Calculated properties

rigid-ion Morse (force field) run on barium iron tin oxide BaFe₂SnO₆ (R3) (remark: without LO-TO splitting) finished: ω_max(Γ) = 802 cm⁻¹